Calculated properties

formula; symmetry; theory; calculated band gap E_g [eV]
BaTe; R3m; r2SCAN; 2.04
La2SnN; #166; BEEF-vdW; 0.00